Simulation summary

Calculations on monoclinic Cs₄PdPtTe₄ in C2/m with DD-RSH-CAM yield a calculated band gap of 1.63 eV.